Computed values

PET-OMAD-S+D3(BJ) (machine-learned potential) gives In3GaSe4 (space group P3m1) a bulk modulus of 36 GPa.
PET-OMat-S (machine-learned potential) gives Ti₄Si₃Ge (space group P2/m, no. 10) a bulk modulus of 122 GPa.
r2SCAN+D4 predicts that KCdSb (space group P4/nmm, no. 129) has a bulk modulus of 27 GPa.
vdW-DF-cx gives AuLiZn₂ (space group Fm3̄m, no. 225) (using the AuScZn₂ cell parameters) a bulk modulus of 57 GPa.
MACE-MPA-0 (machine-learned potential) gives Li₂CdMn₃O₈ (space group R3̄m, no. 166) a bulk modulus of 93 GPa.
DFT-PBE predicts that HgZnTe₂ (space group P6₃mc, no. 186) has a bulk modulus of 38 GPa.
MACE-MPA-0 (machine-learned potential) gives In2GaN2As (space group Imm2) a bulk modulus of 91 GPa.
DFT-r2SCAN predicts that InC (space group Fm3̄m, no. 225) has a bulk modulus of 142 GPa.